Calculated properties

[GGA-PBEsol] isolated Mn adatom on a 1T-HfSe2 monolayer (remark: the same calculation in r2SCAN+rVV10 missed its lab check on barriers; a closer site of lower spin may have been missed): hopping diffusion barrier E_hop along the lowest-barrier direction = 0.775 eV
[HSE06 on r2SCAN geometries] amorphous Ga-Zn mixed oxide with a molar Ga-to-Zn ratio of 2:1, O atom (bonded to 3 Ga; 2.55 Å from the defect) at an O vacancy (charge 0; the missing O was bonded to 2 Ga and 1 Zn; nearest metals Ga at 1.6 Å, Zn at 1.8 Å, Ga at 2.3 Å, Ga at 2.5 Å and Zn at 3.4 Å) (remark: such values missed their lab check; a learned potential made the glass): C_Q(¹⁷O) = 5.86 MHz
[GGA-PBEsol] Cr-doped Σ3 (111)[1-10] symmetric tilt grain boundary of fcc Cu, one solute per 0.66 nm² of boundary area (remark: only its sign in r2SCAN was checked against measurements): change in ideal work of separation per segregant atom, Rice-Wang thermodynamic model, segregant at its most favourable site on either fracture surface (negative if embrittling) = 0.05 eV
[PBE0-D3(BJ)//ωB97X-D3(BJ)] the gas-phase dissociation MgCp(NEt2) → MgCp + NEt2 (remark: not checked against measurements): bond dissociation energy (BDE) at 0 K = 2.83 eV
[r2SCAN ΔSCF on r2SCAN+rVV10 geometries] clean NiSi(010) surface (indexed in Pnma with b as the shortest axis), surface Si atom (bonded to 4 Ni and Si, and to I of the adsorbate; level with the adsorbate-free surface's top heavy atom) beside intact adsorbed SiI4, coverage 0.89 × 10¹⁴ cm⁻² (remark: its lab check passed, but had no case like this; the thin slab distorts; the surface is metastable, as it has a lower form; partly dissociated, with a bond stretched by over 18%; at best metastable, as a reacted form is lower): Si 2p3/2 core-level binding energy relative to EF (calibrated against one experimental peak) = 99.74 eV, Si 2p3/2 core-level shift with respect to the substrate line = 0.17 eV, Si 2p3/2 XPS shift due to initial-state effects, measured from the substrate's own peak = 0.24 eV, final-state component of the Si 2p3/2 CLS (referenced to the substrate line) = -0.07 eV
[r2SCAN+rVV10] SrO-terminated, hydroxylated and reconstructed tetragonal SrTiO3(001) surface with two-Sr-bridging OH and lattice OH, after uptake of 1.7 HCl per nm², 1.21 nm² supercell (remark: a rebuilt layer, which a real surface needn't reach): mean net atomic charge (Bader) before modification, surface O that gains 1 added H neighbors = -1.33 e, final-state mean Bader charge of surface oxygen bonded to 1 added H = -1.26 e, dbb(O–Sr), mean over intact back bonds, before modification, surface O bonded to 1 added H = 2.533 Å, average backbond length to Sr after the modification for surface O bound to 1 of the added H (intact backbonds only) = 2.619 Å
[RPBE//r2SCAN+rVV10] H/Ge(100)-(2×1) with H-Ge-Ge-H dimers, etch step F2(g) → F (on a further Ge) + F (on the site's own Ge), with none of the surface's bonds parted, though Ge-Ge is stretched to 3.0 Å (the first reaction of F2 near the Ge-Ge back bond of (*Ge)2(*GeH)GeH), cell area 1.28 nm² (remark: not checked against measurements): relative energy of the product (separated reactants = 0) = -3.96 eV
[binary-encounter-Bethe (BEB) theory on Hartree-Fock orbitals with an ωB97M-V threshold] gaseous CrO2(NEtMe)2, name: bis(ethylmethylamido)dioxochromium (remark: not checked against measurements; its ionization threshold is unsure): maximum total electron-impact ionization cross section = 24.9 Å², peak position of the electron-impact ionization cross section = 84 eV